Computed values

Compound, System, Method, Remark, Electron-impact total ionization cross section (TICS) at 100 eV [Å²], Electron-impact total ionization cross section (TICS) at 200 eV [Å²], Electron-impact total ionization cross section (TICS) at 500 eV [Å²], Electron-impact total ionization cross section (TICS) at 1000 eV [Å²]
gaseous CoCl2, name: cobalt dichloride, binary-encounter-Bethe (BEB) theory on G0W0 levels//ωB97X-D3(BJ), not checked against measurements, 9.55, 7.89, 4.89, 3.05
gaseous SiHFBrI, name: bromofluoroiodosilane, binary-encounter-Bethe (BEB) theory on G0W0 levels//ωB97X-D3(BJ), not checked against measurements, 12.5, 9.57, 5.48, 3.29